r2SCAN gives HoFeB4 in Pbam a volume per atom of 9.4 Å^3/atom.
r2SCAN gives barium trimolybdate in P21/c a bulk elastic modulus of 51 GPa.
r2SCAN gives the (110) Na2ZrGe2O7 surface in P-1 a surface energy γ of 0.90 J m-2.
r²SCAN+rVV10 predicts that C4H6O2S2 in P-1 has a ΔH_f of -0.37 eV atom⁻¹.
In experiments on Zn4Si2O7(OH)2·H2O (Imm2), the density is 3.5 g/cm³ (hemimorphite). r2SCAN predicts that Zn4Si2O7(OH)2·H2O in Imm2 has a D_calc of 3.48 g/cc, a ΔE vs. competing phases of 14 meV per atom and an energy of cohesion of 4.51 eV atom⁻¹.
HSEsol gives popovite (Cu5O2(AsO4)2) a ΔH_f of -1.01 eV atom⁻¹.
r2SCAN predicts that the (103) surface of Zr2Ga in I4/mcm has a surface energy γ of 1.97 J m-2.
r2SCAN predicts that the (110) GdCo2Ni2B surface in Cmm2 has a surface energy γ of 2.06 J m-2.
isotropic Eliashberg theory in r²SCAN predicts that YCoGa3Ge in I4mm has an isotropic Eliashberg T_c (r2SCAN) of 0.0 K.
r²SCAN+rVV10 gives SbI in C2/m a D_calc of 5.40 g/cc, a ΔE vs. competing phases of 29 meV per atom and an energy of cohesion of 2.34 eV atom⁻¹.
r2SCAN gives AgMgGaSe3 in Cm an elastic shear modulus of 16 GPa and a Young's modulus E of 45 GPa.
r2SCAN predicts that RuIn2 in P4/mmm has a ΔH_f of -0.17 eV atom⁻¹.